Calculated properties

compound	space group	system	method	remark	substitutional energy [eV]
chalcopyrite CdSnAs2	I-42d	Rh substituting for Sn, 1 in 8	PET-OMAD-S (machine-learned potential)	-	1.2
HfVF₆	Fm3̄m	point defect Ti_V, 1/4 substitution	GGA-PBEsol	-	-0.8
double perovskite Sr₂AlNbO₆	-	point defect Pb_Al, 1/4 substitution	r2SCAN+rVV10	-	9.2
cubic CrN	-	point defect As_Cr, 1/16 substitution	r2SCAN+rVV10	not the ground state	3.6